Calculated properties

BaPdSnSi2 [I4mm], same cell size and shape as BaPdGeSi2
functional: r2SCAN meta-GGA
average DOS within approximately ±0.2 eV of the Fermi level: 0.310 states/eV per atom
unscreened plasma energy averaged over polarisation directions: 5.097 eV
unscreened plasma energy in the basal plane: 5.609 eV
bare c-axis plasma frequency ω_p,c: 3.876 eV
ρ × λ (directional average): 16.19 10⁻¹⁶ Ω m²
basal-plane ρλ: 13.60 10⁻¹⁶ Ω m²

Ga2Al2As3Bi [R3m]
functional: TASK
remark: doubtful: so small a gap may close between the k-points
theoretical band gap: 0.03 eV

K2SnHfSe4 [P2/m], applied [100]–[010] shear of +3.38%
functional: r2SCAN meta-GGA
remark: without LO-TO splitting
highest phonon wavenumber at q = 0 (without LO–TO splitting): 184 1/cm

ordered LiTa0.5Nb0.5O3 [P1]
functional: r²SCAN+D3(BJ)
mean atomic volume: 12.1 A^3/atom

Cs2ThBr3Cl2I [Fmm2]
functional: MACE-MPA-0 (machine-learned potential)
mean atomic volume: 43.9 A^3/atom

Sc2Au3Zn [P-3m1]
functional: PET-OMat-S (machine-learned potential)
lowest zone-center optical phonon frequency (negative if imaginary): 42.67 1/cm

MgZn4HgSe4Te2 [Cm]
functional: SevenNet-l3i5 (machine-learned potential)
mean atomic volume: 27.4 A^3/atom

NaAlSnO4 [I-4]
functional: r2SCAN meta-GGA
remark: without LO-TO splitting
highest phonon wavenumber at q = 0 (without LO–TO splitting): 810 1/cm

MgBiSbF12 [P1], +3% isotropic strain within the (001) plane
functional: PET-OMat-S+D3(BJ) (machine-learned potential)
remark: without LO-TO splitting
highest phonon wavenumber at q = 0 (without LO–TO splitting): 668 1/cm

Ba3SiO [Imma]
functional: optPBE-vdW
ΔH_f: -1.38 eV atom⁻¹

Ruddlesden–Popper K2SrTa2O7, at p = 9 GPa
functional: r2SCAN meta-GGA
remark: without LO-TO splitting
highest phonon wavenumber at q = 0 (without LO–TO splitting): 851 1/cm

AuCuS [Cmcm]
functional: N12
ΔH_f: -0.04 eV atom⁻¹

AgSn2 [Fm-3m], +1.6% biaxial strain in the (111) plane, other dimensions held
functional: WC
theoretical band gap: 0.00 eV

W2MoSi6 [Fmmm]
functional: rMS-RPBEl
remark: doubtful: it includes the strain energy of another functional's geometry
ΔH_f: -0.38 eV atom⁻¹

ordered Ta1.5Nb0.5WZn [I4mm]
functional: PET-OMat-S (machine-learned potential)
mean atomic volume: 16.7 A^3/atom

Tl2Ga2AlSb5 [R3m]
functional: r2SCAN meta-GGA
remark: without LO-TO splitting
highest phonon wavenumber at q = 0 (without LO–TO splitting): 309 1/cm

Au2CdSnTe4 [I-42m]
functional: GGA-PBEsol
ΔH_f: -0.11 eV atom⁻¹

Si3Te4 [R-3m]
functional: r²SCAN+rVV10
ΔH_f: 0.10 eV atom⁻¹

CoAu5 [Cmmm]
functional: r²SCAN-L
remark: not the ground state
ΔH_f: 0.10 eV atom⁻¹

Ca2Pb3O8 [C2/m], at p = 15 GPa
functional: HSE06 hybrid DFT
theoretical smallest direct gap: 3.095 eV

LiInO2 [R-3m]
functional: TM
ΔH_f: -1.86 eV atom⁻¹

CsAlC2S6 [R-3]
functional: DD-RSH-CAM
theoretical band gap: 2.58 eV

Au8Mn3Cu [C2/m]
functional: GGA-PBEsol
ΔH_f: -0.03 eV atom⁻¹

ordered Rb0.5K1.5NaP [P3m1]
functional: r²SCAN-L
ΔH_f: -0.37 eV atom⁻¹

Ti2CGe [R3m]
functional: r²SCAN+SOC
mean atomic volume: 13.3 A^3/atom

TaTi2AlB [P4/mmm]
functional: DFT-LDA
B_0: 162 GPa

CsK2Ag3Sb2 [R-3m]
functional: r2SCAN meta-GGA
electron band mass: 0.28 m_e

In4NAs2Bi [P3m1]
functional: r2SCAN meta-GGA
remark: without LO-TO splitting
highest phonon wavenumber at q = 0 (without LO–TO splitting): 494 1/cm

Si4GeC3 [P-43m]
functional: r2SCAN meta-GGA
average DOS within approximately ±0.4 eV of the Fermi level: 0.144 states/eV per atom
mixing energy relative to SiC and SiGe in the F-43m structure: 424.7 meV/atom

ScSeCl [Pmmn]
functional: DFT-LDA
remark: without LO-TO splitting
highest phonon wavenumber at q = 0 (without LO–TO splitting): 324 1/cm

Mg2ZnC3N6 [C2/m], at p = 16 GPa
functional: GGA-PBEsol
mean atomic volume: 9.2 A^3/atom

Cu2NiSn [P4/mmm]
functional: MACE-MPA-0 (machine-learned potential)
lowest zone-center optical phonon frequency (negative if imaginary): 100.3 1/cm